Computed values

crystal & space group & system & functional & remark & result \\
\hline
Cr8Ni & C2/m & - & DFT-PBEsol & - & mean density of states in a window of roughly ±0.4 eV centred on EF 1.174 states/eV per atom \\
WSi4C5 & R3m & Nb on the W site, 1 in 4 & DFT (r2SCAN) & - & mean density of states in a window of roughly ±0.4 eV centred on EF 0.195 states/eV per atom \\
Co3Ni & P-6m2 & - & rMS-RPBEl & - & mean density of states in a window of roughly ±0.4 eV centred on EF 0.834 states/eV per atom; spin polarization near EF -64.84 %; maximum local spin moment 1.767 μ_B \\
SrRu2IrGa4 & R-3m & Ni on the Ir site, 1 in 4 & DFT (r2SCAN) & - & mean density of states in a window of roughly ±0.4 eV centred on EF 0.482 states/eV per atom \\
W2RhCo & I4/mmm & Ag on the Rh site, 1 in 8 & AM05 & - & mean density of states in a window of roughly ±0.4 eV centred on EF 0.673 states/eV per atom \\
Ag4Co3IrTe8 & R-3m & - & DFT (r2SCAN) & - & mean density of states in a window of roughly ±0.4 eV centred on EF 0.277 states/eV per atom \\
TaNb3Mn2In2 & I4/mmm & - & DFT-PBEsol & - & mean density of states in a window of roughly ±0.4 eV centred on EF 0.736 states/eV per atom; enthalpy of mixing ΔH_mix from the P4/mmm end members Nb2MnIn and Ta2MnIn -0.740 meV per atom \\
rock-salt indium(III) arsenide & - & Ru on the In site, 1 in 16 & DFT (r2SCAN) & - & mean density of states in a window of roughly ±0.4 eV centred on EF 0.498 states/eV per atom \\
Zr4IrPt & P4/mcc & neutral Pt interstitial, 24-atom cell & hybrid DFT (HSE06) & doubtful: the average over energy may be far from the value at the Fermi level itself, and can even change the other way & mean density of states in a window of roughly ±0.4 eV centred on EF 0.773 states/eV per atom \\
L10 VIr & - & Fe on the Ir site, 1 in 16 & hybrid DFT (HSE06) & doubtful: the cells may differ in a second way, such as a distortion that only some of them made, so their differences needn't come from the stated change & mean density of states in a window of roughly ±0.4 eV centred on EF 0.534 states/eV per atom \\
IrPt4Pd3 & C2/m & neutral Pd vacancy (next to 4 Pd and 8 Pt), 32-atom cell & hybrid DFT (HSE06) & - & mean density of states in a window of roughly ±0.4 eV centred on EF 0.979 states/eV per atom \\
Ta4V2C3 & P3m1 & neutral Ta vacancy (site 2 of 4), 36-atom cell & DFT-PBEsol & - & mean density of states in a window of roughly ±0.4 eV centred on EF 0.563 states/eV per atom \\
Hf6PtTe2 & P31m & - & DFT (r2SCAN) & - & mean density of states in a window of roughly ±0.4 eV centred on EF 0.535 states/eV per atom \\
CmPd3 & Pm-3m & neutral Pd-on-Cm antisite, 32-atom cell & DFT (r2SCAN) & doubtful & mean density of states in a window of roughly ±0.4 eV centred on EF 0.587 states/eV per atom \\
K2AuBr4 & P4/mmm & Rb on the K site, 1 in 8 & DFT-PBEsol & - & mean density of states in a window of roughly ±0.4 eV centred on EF 0.295 states/eV per atom \\
Zr2AuGe2 & P4/mbm & Sc substituting for Zr, 1 in 12 & DFT-PBEsol & - & mean density of states in a window of roughly ±0.4 eV centred on EF 0.399 states/eV per atom \\
Pt2Ge & P31m & - & hybrid DFT (HSE06) & - & mean density of states in a window of roughly ±0.4 eV centred on EF 0.149 states/eV per atom \\
AuSn3Te4 & R3m & neutral Te-on-Au antisite, 32-atom cell & DFT (r2SCAN) & - & mean density of states in a window of roughly ±0.4 eV centred on EF 0.275 states/eV per atom \\
CaPtGe & P21/c & - & DFT-PBEsol & - & mean density of states in a window of roughly ±0.4 eV centred on EF 0.300 states/eV per atom; isotropic shear modulus μ (Hill approximation) 30.12 GPa; VRH Young's modulus 78.80 GPa; νH 0.308; longitudinal wave velocity of the polycrystalline aggregate 3.585 km/s; speed of sound (shear waves, polycrystal) 1.888 km/s \\
Ca5Zn3 & Fmmm & - & OFR2 & - & mean density of states in a window of roughly ±0.4 eV centred on EF 0.857 states/eV per atom \\
TiTa5Ni2 & P-4m2 & - & HSE12s & - & mean density of states in a window of roughly ±0.4 eV centred on EF 0.530 states/eV per atom \\
Sc5Ge3 & P63/mcm & Na on the Sc site (15-fold site), 1 in 20 & hybrid DFT (HSE06) & - & mean density of states in a window of roughly ±0.4 eV centred on EF 0.387 states/eV per atom \\
La5Si3O & P63/mcm & S on the O site, 1 in 4 & hybrid DFT (HSE06) & - & mean density of states in a window of roughly ±0.4 eV centred on EF 0.436 states/eV per atom \\
NiAgIn4 & P4/mmm & - & rMS-RPBEl & - & mean density of states in a window of roughly ±0.4 eV centred on EF 0.399 states/eV per atom \\
L12 FePd3 & Pm-3m & Sb substituting for Fe, 25% Sb & AM05+SOC & - & mean density of states in a window of roughly ±0.4 eV centred on EF 1.000 states/eV per atom; total spin moment ms of the cell 12.7 μ_B; maximum local spin moment 3.269 μ_B; highest atom-resolved orbital moment mL in absolute value 0.080 μ_B \\
ScTi2PtN & I4/mcm & - & optB88-vdW & - & mean density of states in a window of roughly ±0.4 eV centred on EF 0.611 states/eV per atom \\
SrNi11AuB6 & Cm & - & BLYP & - & mean density of states in a window of roughly ±0.4 eV centred on EF 0.480 states/eV per atom \\
Sc2Rh5B2Si & P4/mbm & C on the B site, 1 in 8 & hybrid DFT (HSE06) & - & mean density of states in a window of roughly ±0.4 eV centred on EF 0.180 states/eV per atom \\
Zr2Ru3In & P4/mmm & Au on the Ru site (next to 6 Ru and 8 Zr), 1 in 12 & HISS & - & mean density of states in a window of roughly ±0.4 eV centred on EF 0.218 states/eV per atom \\
Sc2ZrAl6 & P6/mmm & neutral Zr vacancy, 54-atom cell & HISS & - & mean density of states in a window of roughly ±0.4 eV centred on EF 0.286 states/eV per atom \\
TiRh2Si & I4/mmm & - & DFT (r2SCAN) & - & mean density of states in a window of roughly ±0.4 eV centred on EF 0.467 states/eV per atom \\
TaNb14Mo & P4/mmm & neutral Nb vacancy (site 2 of 5), 32-atom cell & r2SCAN+SOC & - & mean density of states in a window of roughly ±0.4 eV centred on EF 1.208 states/eV per atom \\